Computed values

- TiBeGa (10-14) in P63/mmc, No. 194, slab: large: r2SCAN Cl adsorption energy (r2SCAN) -2.43 eV, E_ads of OH (r2SCAN) -2.21 eV, atomic chlorine adsorption energy minus OH adsorption energy from the r²SCAN meta-GGA -0.22 eV
- TiCr2 (001) in I4/mmm, No. 139, slab: large: r2SCAN Cl adsorption energy (r2SCAN) -2.68 eV, E_ads of OH (r2SCAN) -1.94 eV, atomic chlorine adsorption energy minus OH adsorption energy from the r²SCAN meta-GGA -0.74 eV